First-principles data

HSE06 predicts that Mn2HgCd3Te6 (space group P3m1) (fixed Cd3HgZn2Te6 cell) (remark: without LO-TO splitting) has a highest-frequency Γ mode without LO–TO splitting of 208 1/cm.
MACE-MPA-0 (machine-learned potential) predicts that Bi2SiO5 (bismuth metasilicate) (space group Cmc2_1) (under biaxial strain of -0.5% in the (100) plane) has a strain energy per atom of 0.323 meV atom⁻¹ and an average in-plane stress (σxx + σyy)/2 (tensile > 0) of -0.716 GPa.
MACE-MPA-0 (machine-learned potential) gives epsilon-bismuth(III) oxide (+3% (100) biaxial strain, out-of-plane dimension fixed) (remark: doubtful: it relaxed to a cell whose proportions differ from the given one's by over 8%) a strain energy per atom of 10.71 meV atom⁻¹ and an average in-plane stress (σxx + σyy)/2 (tensile > 0) of 2.568 GPa.
PET-OMat-S (machine-learned potential) predicts that In3AlZn2Y6 (space group I4mm) has an incompressibility of 59 GPa.
HSE06+D3(BJ) predicts that 1T-hafnium disulfide (at p = 6 GPa) has a theoretical smallest direct gap of 2.416 eV.
PET-OMAD-S (machine-learned potential) predicts that Mg5S4Se (space group I4/mmm) has a modulus of rigidity (Hill average) of 49.51 GPa, an isotropic Young's modulus in the Voigt–Reuss–Hill (VRH) scheme of 120.4 GPa, an elastic stiffness constant C11 of 135.8 GPa, an elastic stiffness constant C12 of 38.12 GPa, an elastic stiffness constant C13 of 37.15 GPa and an elastic stiffness constant C33 of 138.9 GPa.
HSE06 predicts that CdSrBaF6 (space group Imm2) has an atomic volume of 16 Å³/atom.
r2SCAN gives SnSrNa2I6 (space group R3) a theoretical smallest direct gap of 3.353 eV.